DFT results

At the linear response in PBEsol level, CaDy4Zn5 in P4/mmm, No. 123 shows an electron-phonon mass enhancement parameter λ of 0.68.

According to DFT (r2SCAN), a (010)-oriented surface of Ca2Pd2Sn in C2/c, No. 15 has a γ_surf of 0.91 J m⁻².

At the r2SCAN+rVV10 level, Cu2MoSe4 in I-42m, No. 121 shows a bulk elastic modulus of 30 GPa.

According to DFT (r2SCAN), TiFeAs in P-62m, No. 189 has a max. atomic moment of 2.19 μ_B, a μ_0M of 0.00 T, a magnitude of the spin polarization at the Fermi level of 0.00 % and an energy by which FM order is favored over the best competing order of -84 meV per magnetic atom.

According to DFT (r2SCAN), a (110)-oriented surface of Er3TlN in Pm-3m, No. 221 has a WF of 2.87 eV.

At the r2SCAN+rVV10 level, a (102)-oriented surface of InNb3O9 in P21, No. 4 shows an ionization potential of 7.27 eV.

According to DFT (r2SCAN), a (110)-oriented surface of MgNiAl3 in P4/mmm, No. 123 (spin polarisation off) has a γ_surf of 1.16 J m⁻².

At the DFT (r2SCAN) level, thulium barium copper oxide in Pmmm, No. 47 shows a formation energy from the elements of -2.08 eV per atom.

At the DFT (r2SCAN) level, NaZnSb in P4/nmm shows a G of 15 GPa and an elastic modulus (E) of 40 GPa.

According to HSEsol, Mg5Te4S in I-4m2, No. 119 has an atomic volume of 30.6 Å³/atom.

At the DFT (r2SCAN) level, NbNi5Cu2 in I4/mmm, No. 139 shows an atomic volume of 11.6 Å³/atom.

At the DFT (r2SCAN) level, a (103)-oriented surface of ZrTa2C2 in Immm, No. 71 shows a WF of 3.87 eV.